Computed values

crystal & method & remark & rate constant k_hop(25 °C) per path, easiest direction [s⁻¹] & rate constant k_hop(100 °C) per path, easiest direction [s⁻¹] & rate constant k_hop(250 °C) per path, easiest direction [s⁻¹] & rate constant k_hop(400 °C) per path, easiest direction [s⁻¹] \\
\hline
a single Mo adatom on W(110) with Ir in a quarter of its top layer & transition-state theory on PBEsol with r2SCAN+rVV10's prefactor & not checked against measurements; the added element's arrangement is assumed & 5.2e-10 & 1.3e-05 & 1.2 & 730 \\
single Co adatom on uncoated GaN(10-10) & transition-state theory on rev-vdW-DF2 with r2SCAN+rVV10's prefactor & the same calculation in r2SCAN+rVV10 missed its lab check on barriers; assumes that the spin changes freely along the path; functionals disagree on its spin & 9.1e+06 & 1.2e+08 & 2.2e+09 & 1.1e+10 \\